At the DFT-r2SCAN level, a Sb atom occupying a Hf lattice site (SbHf) in Ba₄HfO₆ (space group No. 167) (1 in every 4 substituted) shows a M_tot per cell of 1 Bohr magnetons and a largest atomic spin magnetic moment of 0.187 Bohr magnetons.